* InO$_{3}$Sb (space group R3m): HSE06 calculated widest gap near the Fermi level 4.095 eV, calculated gap between filled and empty levels 4.095 eV
* HfNi2As2 (space group P-3m1), (11-20) surface, 7.9 Å film: HISS work function 4.78 eV
* LaO$_{8}$ScV$_{2}$ (space group I-4m2): r2SCANh (remark: doubtful: it includes the strain energy of another functional's geometry) energy of mixing from LaVO4 and ScVO4 in the I41/amd structure 65.24 meV/atom
* O$_{3}$TiW (space group C2/m), (100) slab, slab thickness = 15.6 Å: r2SCAN density of states within about 0.2 eV of the Fermi level 0.485 states/eV per atom